Computed values

r2SCAN run on Y2Re2CSi2 [No. 12] finished: density of states within about 0.2 eV of the Fermi level = 0.518 states/eV per atom